DFT results

compound & space group & functional & volume [Å³ per atom] \\
\hline
ordered CuBr0.75Cl0.25 & P-43m & PET-OMAD-S+D3(BJ) (machine-learned potential) & 20.2 \\
ZrLi & P4/nmm & PBE & 21.7 \\